{"compound": "SiGe", "space_group": "Iba2", "system": "neutral Ge on the Si site, 32-atom simulation cell, Si-rich chemical potentials", "method": "DFT-LDA", "remark": "doubtful: it includes the strain energy of another functional's geometry", "formation energy [eV]": -0.32}
{"compound": "PtNiAs4", "space_group": "P2_1/c", "method": "PET-OMat-S (machine-learned potential)", "volume [Å³ per atom]": 17.4}
{"compound": "SiGe7", "space_group": "Amm2", "system": "Al replacing Ge (site 4 of 5), site fraction 1/28", "method": "PET-OMat-S (machine-learned potential)", "substitution energy [eV]": 0.20}
{"compound": "Ta3Mo3C4Si2", "space_group": "P-3m1", "method": "DFT (PBE)", "lattice constant a [Å]": 3.131, "lattice constant c [Å]": 17.68}
{"compound": "iron", "space_group": "Fm-3m", "system": "(111) surface plane, 9.8 Å slab", "method": "DFT (r2SCAN)", "remark": "doubtful", "density of states within about 0.2 eV of the Fermi level [states/eV per atom]": 1.720}
{"compound": "AlIr", "space_group": "P3m1", "system": "neutral interstitial C, in-plane strain: -3% biaxial, plane: (0001), cell size: 32 atoms, μ_Al at the Al-rich limit", "method": "DFT-LDA", "remark": "doubtful: it includes the strain energy of another functional's geometry", "formation energy [eV]": 1.40}
{"compound": "HfGeSnSiO8", "space_group": "I-4m2", "method": "MACE-MPA-0+D3(BJ) (machine-learned potential)", "highest zone-centre vibration of the computed cell [cm⁻¹]": 968.9}
{"compound": "Al2YLaO6", "space_group": "R32", "method": "DFT-LDA", "remark": "doubtful: the cell and its end members may not have kept one structure", "energy of mixing from LaAlO3 and YAlO3 in the R-3c structure [meV/atom]": 16.91}
{"compound": "titanium orthosilicate", "space_group": "F-43m", "system": "Bi replacing Ti, site fraction 1/4", "method": "DFT (PBEsol)", "mean distance from the doped site to its 4 nearest neighbours [Å]": 2.112, "change in volume per atom [%]": -7.815}
{"compound": "Sc5YN6", "space_group": "C2/m", "method": "DFT (PBE)", "volume [Å³ per atom]": 12.0}
{"compound": "VSnSe4", "space_group": "P2/m", "method": "r2SCAN+rVV10", "net magnetic moment [μB per atom]": 0.18}
{"compound": "MgAgN", "space_group": "Pnma", "system": "(010) surface, 3.6 Å film", "method": "PET-MAD-S 1.6 (machine-learned potential)", "surface energy [J/m²]": 0.77}
{"compound": "Ga2Al2GeO8", "space_group": "Cm", "system": "neutral Al vacancy (4-fold site), 26-atom cell", "method": "DFT (PBE)", "mean outward shift of the defect site's first shell of neighbours [Å]": 0.190, "largest shift of a host atom [Å]": 0.269}
{"compound": "NiCoV2Si2", "space_group": "P-4m2", "method": "RPBE", "largest spin moment on one atom [μB]": 0.335}
{"compound": "Cs2LiLuCl6", "space_group": "Fm-3m", "system": "Bi substituting for Lu, 1 in 4", "method": "SCAN", "theoretical widest gap near the Fermi level [eV]": 4.535, "theoretical gap between filled and empty levels [eV]": 4.535}
{"compound": "SnGeTe2", "space_group": "P4/mmm", "system": "(110) surface plane, 6.1 Å slab", "method": "DFT-LDA", "theoretical smallest direct gap [eV]": 0.467}